First-principles data

r2SCAN run on SrPd2AsP [I4mm] finished: absorption cross section per unit volume of a small sphere in water from 400 to 700 nm = 20 μm²/μm³, absorption cross section per unit volume of a small sphere in water from 700 to 1350 nm = 10 μm²/μm³
r2SCAN run on Ca2IrSi3 [Fmmm] finished: absorption cross section per unit volume of a small sphere in water from 400 to 700 nm = 18 μm²/μm³, absorption cross section per unit volume of a small sphere in water from 700 to 1350 nm = 5.3 μm²/μm³
r2SCAN run on CaPd9Bi2 [P4/mmm] finished: absorption cross section per unit volume of a small sphere in water from 400 to 700 nm = 14 μm²/μm³, absorption cross section per unit volume of a small sphere in water from 700 to 1350 nm = 3.7 μm²/μm³
r2SCAN run on Pd5Ga [C2/m] finished: absorption cross section per unit volume of a small sphere in water from 400 to 700 nm = 18 μm²/μm³, absorption cross section per unit volume of a small sphere in water from 700 to 1350 nm = 4.2 μm²/μm³
r2SCAN run on Sc3Ru3GeAs2 [P-62m] finished: absorption cross section per unit volume of a small sphere in water from 400 to 700 nm = 11 μm²/μm³, absorption cross section per unit volume of a small sphere in water from 700 to 1350 nm = 5.0 μm²/μm³
r2SCAN run on Mg2Ag2Au [C2/m] finished: absorption cross section per unit volume of a small sphere in water from 400 to 700 nm = 17 μm²/μm³, absorption cross section per unit volume of a small sphere in water from 700 to 1350 nm = 2.2 μm²/μm³
r2SCAN run on Zr2AgC [R-3m] finished: absorption cross section per unit volume of a small sphere in water from 400 to 700 nm = 19 μm²/μm³, absorption cross section per unit volume of a small sphere in water from 700 to 1350 nm = 5.6 μm²/μm³
r2SCAN run on La2Y2In [R-3m] finished: absorption cross section per unit volume of a small sphere in water from 400 to 700 nm = 17 μm²/μm³, absorption cross section per unit volume of a small sphere in water from 700 to 1350 nm = 4.4 μm²/μm³
r2SCAN run on YCu6In6 [Immm] finished: absorption cross section per unit volume of a small sphere in water from 400 to 700 nm = 11 μm²/μm³, absorption cross section per unit volume of a small sphere in water from 700 to 1350 nm = 4.6 μm²/μm³
r2SCAN run on L12 CrPd3 [Pm-3m] finished: absorption cross section per unit volume of a small sphere in water from 400 to 700 nm = 19 μm²/μm³, absorption cross section per unit volume of a small sphere in water from 700 to 1350 nm = 3.4 μm²/μm³
r2SCAN run on NiZn8 [I4/mmm] finished: absorption cross section per unit volume of a small sphere in water from 400 to 700 nm = 12 μm²/μm³, absorption cross section per unit volume of a small sphere in water from 700 to 1350 nm = 2.4 μm²/μm³
r2SCAN run on Ta7Nb [I4/mmm] finished: absorption cross section per unit volume of a small sphere in water from 400 to 700 nm = 19 μm²/μm³, absorption cross section per unit volume of a small sphere in water from 700 to 1350 nm = 3.7 μm²/μm³